Compound  Space group  System  Theory  Result  experiment
Co12YB6  R-3m  -  r2SCAN, with independent particles  Im(ñ) of the film at 193 nm 2.11; film n at 193 nm 1.78  -
Gd4AsSe3  I4/mmm  -  Boltzmann equation in r2SCAN  proportion of κL due to wave-like phonon tunnelling at 300 K (Boltzmann equation, r2SCAN) 0.52 %; mean phonon Γ/ω at 300 K (r2SCAN BTE) 1.00 %  -
Ba3Zn3TeO14P2  P321  temperature: 300  Boltzmann equation in the hybrid HSE06  mean phonon thermal conductivity at 300 K from Boltzmann transport with the HSE06 hybrid functional 1.55 W m⁻¹ K⁻¹; HSE06 Boltzmann-transport lattice thermal conductivity κl along the poorest-conducting direction at 300 K 1.24 W m⁻¹ K⁻¹; max-to-min anisotropy ratio of the phonon thermal conductivity at 300 K from HSE06 BTE calculations 1.74; mean frequency-normalised phonon linewidth at 300 K from HSE06 Boltzmann transport 4.59 %; fractional contribution of the wave-like channel to κph at T = 300 K (BTE, HSE06 force constants) 22.29 %  -
CdClF  R-3m  -  r2SCAN+rVV10, without spin-orbit coupling, over all directions  electron band mass 0.41 mₑ  -
B1 InAs  -  (100) surface  r2SCAN  surface energy per unit area 0.4 J m-2  InAs (F-43m): surface energy = 0.43 J/m² (single crystal, (110) face, indentation)
GaMg2AgSe4  Pmn2_1  -  r2SCAN+rVV10  bulk modulus K 55 GPa  -
BiAgP2Se6  R-3  -  r2SCAN+rVV10  ρ 5.52 g/cc; energy above the convex hull of competing phases -17 meV per atom; cohesive energy 3.14 eV/atom  -
delta3-MoN  -  (10-10) surface  r2SCAN  surface energy per unit area 2.3 J m-2  -